Simulation summary

We ran PBE+D3(BJ) on B<sub>2</sub>NP in P-6m2 (at a pressure of 1 GPa) and found that its hole effective mass (harmonic mean over directions) is 0.100 m0.

When LiInSn<sub>2</sub>O<sub>6</sub> in Pmm2 is calculated with PBEsol (remark: doubtful), the hole effective mass (harmonic mean over directions) is 3.175 m0.

When MgZn<sub>6</sub>O<sub>7</sub> in Imm2 is calculated with PBE+D3(BJ), the hole effective mass (harmonic mean over directions) is 0.530 m0, the Voigt–Reuss–Hill shear modulus is 37.85 GPa, the Hill-averaged Young's modulus is 104.5 GPa, the Poisson's ratio (Voigt–Reuss–Hill average) is 0.381 and the longitudinal sound velocity v<sub>l</sub> (polycrystalline) is 6.171 km s⁻¹.

When PbTiSe<sub>3</sub> in Amm2 is calculated with PBE, the hole effective mass (harmonic mean over directions) is 0.969 m0.